Calculations on triclinic (NH<sub>4</sub>)<sub>2</sub>Mo<sub>4</sub>O<sub>13</sub> with r2SCAN+rVV10 yield a mean electron effective mass of 13.00 electron masses.